Calculated properties

1. Mg8Ni3Mn2O13 (space group P1), (114) surface: r2SCAN+U surface formation energy 1.03 J/m²
2. platinum thorium selenide (Pt₂ThSe₄) (space group C2/m, #12): r2SCAN+rVV10 formation energy -0.89 eV/atom
3. Zr₃ScC₃O (space group P4/mmm, #123): DFT-r2SCAN B0 220 GPa
4. osmium vanadium oxide (OsVO₄) (space group Cmmm, #65): r2SCAN+U B0 246 GPa
5. lead copper oxide (PbCu₂O₂) (space group C2/c, #15), temperature: 300: Boltzmann equation in PET-OMat, on a structure that the potential relaxed and DFT didn't orientationally averaged κph at T = 300 K from the BTE with MLIP force constants 2.41 W/(m K), BTE-calculated κ_latt in the direction of easiest heat flow at 300 K (ML interatomic potential) 3.00 W/(m K), lattice thermal conductivity along the least conductive direction at 300 K (BTE, machine-learned potential) 2.06 W/(m K), ratio of largest to smallest principal lattice thermal conductivity at 300 K from the phonon Boltzmann equation with a machine-learnt potential 1.46, mean lattice contribution to the thermal conductivity at 300 K with all elements monoisotopic (Boltzmann equation, machine-learnt potential) 2.43 W/(m K), MLIP-BTE average phonon linewidth normalized by frequency at 300 K 2.64 %
6. Cr₂AlGa₂La₃O₁₂ (space group I-42d, #122): DFT-r2SCAN cell volume per atom 12.5 Å^3/atom
7. Sn₂SbSe (space group R-3m, #166): r2SCAN+rVV10 formation energy -0.16 eV/atom
8. yttrium oxysulphide (space group Immm, #71): DFT-HSE06 lattice thermal conductivity κa at 300 K (Boltzmann transport, HSE06 hybrid functional) 12.51 W/(m K), κL along b at 300 K (BTE, HSE06) 14.43 W/(m K), lattice thermal conductivity along the c axis at 300 K (BTE, HSE06) 5.88 W/(m K), Λ at κ_cum/κL = 0.5 (HSE06 phonon BTE, 300 K) 24.9 nm, average isotopically pure lattice thermal conductivity at 300 K (BTE, HSE06) 10.97 W/(m K), 4ph share of the total scattering rate of heat-carrying phonons at 300 K (HSE06 phonon BTE) 19.1 %